Compound; Symmetry; Theory; Shear modulus μ [GPa]; Modulus of elasticity in tension [GPa]
monoclinic Mn₂NbP₁₂; C2/c; r²SCAN; 117; 275
trigonal CrO₆TaTi; P312; r²SCAN; 138; 351